CH3O* on Al/Ir-terminated IrAl(110), simulation cell of 1.02 nm² in the surface plane by RPBE//rev-vdW-DF2 (remark: not checked against measurements; the surface itself rearranges) => mean formation energy per adsorbate (6.8 per nm², against CH4(g), H2O(g) and H2(g)) 1.29 eV, mean formation energy per adsorbate (7.8 per nm², against CH4(g), H2O(g) and H2(g)) 1.35 eV, mean formation energy per adsorbate (8.8 per nm², against CH4(g), H2O(g) and H2(g)) 1.35 eV, mean formation energy per adsorbate (9.8 per nm², against CH4(g), H2O(g) and H2(g)) 1.57 eV, mean formation energy per adsorbate (11.7 per nm², against CH4(g), H2O(g) and H2(g)) 1.77 eV
an adlayer of CHC on Si-terminated CoSi2(111), 1.12 nm² cell by r²SCAN+rVV10//rev-vdW-DF2 (remark: not checked against measurements; the surface itself rearranges; at best metastable in rev-vdW-DF2; may be far too high, as forms that rebuild the surface were set aside) => mean formation energy per adsorbate (13.5 per nm², against CH4(g) and H2(g)) 4.24 eV